First-principles data

1. Rb₂SiOS₂ (C2/m, monoclinic): HSE computed band gap 4.6 eV
2. LuRhIn (Pnma): r²SCAN computed band gap 0.0 eV
3. CsYBeTe₃ (Cmcm, orthorhombic): HSE computed band gap 2.0 eV
4. Na2Sb(SO4)F3 (Cmce): HSE computed band gap 6.0 eV
5. Rb4TlCl5 (I4/m): r2SCAN+rVV10 computed band gap 4.5 eV
6. ScVTe₂O₈ (P2₁/c, monoclinic): HSE computed band gap 4.0 eV
7. Mg₃₀MnAlO₃₂ (P4/mmm, tetragonal): HSE computed band gap 0.4 eV
8. Mg₇Pd₂Zn₂ (C2/m, monoclinic): r²SCAN computed band gap 0.0 eV
9. Sr₂Pb₂GdCu₃O₈ (P4/mmm, tetragonal): HSE computed band gap 2.2 eV
10. K₂Cu₂ThTe₄ (C2/m, monoclinic): HSE computed band gap 0.9 eV
11. ScCoAl₂ (Pnma, orthorhombic): r²SCAN computed band gap 0.0 eV
12. Rb₅CoO₂Se (P4/mmm, tetragonal): HSE computed band gap 2.2 eV